TiNbRu2 [Fm-3m], (110)-oriented surface, 4.4 Å slab | PBEsol | average nearest-neighbor distance ⟨dNN⟩: 2.533 Å | distance between the top and bottom atomic planes of the slab: 2.170 Å | minimum interatomic distance: 2.532 Å
tantalum phosphide [I41md], (110)-oriented surface, 8.2 Å slab | PBEsol | average nearest-neighbor distance ⟨dNN⟩: 2.463 Å | distance between the top and bottom atomic planes of the slab: 7.278 Å | minimum interatomic distance: 2.371 Å
B1 magnesium oxide, (110)-oriented surface, 4.5 Å slab | PBE | average nearest-neighbor distance ⟨dNN⟩: 2.077 Å | distance between the top and bottom atomic planes of the slab: 2.922 Å | minimum interatomic distance: 2.056 Å
D019 Ti3Ga [P63/mmc], (0001) surface, 16.1 Å film | r2SCAN | average nearest-neighbor distance ⟨dNN⟩: 2.783 Å | distance between the top and bottom atomic planes of the slab: 13.84 Å | minimum interatomic distance: 2.772 Å
wurtzite gallium antimonide [P63mc], (10-10)-oriented surface, 7.6 Å slab | PBE | average nearest-neighbor distance ⟨dNN⟩: 2.652 Å | distance between the top and bottom atomic planes of the slab: 5.679 Å | minimum interatomic distance: 2.618 Å
hexagonal cerium(III) oxide, (0001)-oriented surface, 11.9 Å slab | PBEsol | average nearest-neighbor distance ⟨dNN⟩: 2.356 Å | distance between the top and bottom atomic planes of the slab: 10.18 Å | minimum interatomic distance: 2.291 Å
ordered Sc0.6In0.4N [I4/mmm], (110)-oriented surface, 4.5 Å slab | PBEsol | average nearest-neighbor distance ⟨dNN⟩: 2.168 Å | distance between the top and bottom atomic planes of the slab: 2.383 Å | minimum interatomic distance: 2.091 Å
Mg2PCl [P3m1], (11-20)-oriented surface, 11.9 Å slab | PBE | average nearest-neighbor distance ⟨dNN⟩: 2.490 Å | distance between the top and bottom atomic planes of the slab: 10.93 Å | minimum interatomic distance: 2.448 Å
MgMn2Ir [Ama2], (100)-oriented surface, 6.7 Å slab | PBE (remark: not the ground state) | average nearest-neighbor distance ⟨dNN⟩: 2.670 Å | distance between the top and bottom atomic planes of the slab: 5.056 Å | minimum interatomic distance: 2.585 Å
VNbO4 [P-421m], (100) surface, 9.4 Å film | PBEsol | average nearest-neighbor distance ⟨dNN⟩: 1.897 Å | distance between the top and bottom atomic planes of the slab: 9.091 Å | minimum interatomic distance: 1.825 Å
diiron arsenide [P4/nmm], (001)-oriented surface, 11.5 Å slab | PBEsol | average nearest-neighbor distance ⟨dNN⟩: 2.383 Å | distance between the top and bottom atomic planes of the slab: 9.152 Å | minimum interatomic distance: 2.315 Å
Ca2F3Cl [R3m], (11-20)-oriented surface, 7.8 Å slab | PBE | average nearest-neighbor distance ⟨dNN⟩: 2.300 Å | distance between the top and bottom atomic planes of the slab: 6.632 Å | minimum interatomic distance: 2.143 Å